DFT results

We ran r2SCAN meta-GGA on P substituting for N in β-Si3N4 (N site surrounded by 3 Si atoms averaging 1.74 Å away, m_tot(q = +1) = 1 μB, m_tot(q = 0) = 0 μB, q = +1 not in its ground-state configuration) (remark: one charge is never the lowest (negative U)) and found that its mass-weighted displacement ΔQ between the charge states (+1/0) is 4.23 amu^½ Å and its largest displacement of an atom between the charge states (+1/0) is 0.68 Å.